DFT results

We ran GGA-PBEsol on the band of the Mo-N stretch of N bonded to two C and Mo (mixed with the rock of CH3 bonded to C; skeletal bend at Mo bonded to three N and O; one mode per cell) at the reacting site after the step O-H* + Mo(NtBu)2(NMe2)2 → O-Mo(NtBu)2(NMe2)* + HNMe2 on α-cristobalite SiO2(101) with 4.9 single silanols per nm² (1.6 nm² cell) (remark: not checked against measurements; the product may have lower forms) and found that its infrared intensity (per cell, field normal to the surface) is 1.1 km/mol.